[a mean-field microkinetic model on r²SCAN+rVV10//rev-vdW-DF2 (worse than guessing on published processes)] Ru growth on Ru(0001) by thermal ALD with successive exposures to Ru(C6H6)(cyclohexa-1,3-diene), NH3 and H2, doses: 10 Pa for 2 s then 100 Pa for 10 s then 100 Pa for 10 s, with 5 s purges, chd: 1,3-cyclohexadiene (remark: this model missed its lab check; the model has no sink for the precursor's carbon, so any that stays limits growth; self-limited growth, with solid C favoured; growth that counts as self-limited may still rise with the dose): net Ru atom uptake per ALD cycle at 400 °C = 1.2 atoms/nm²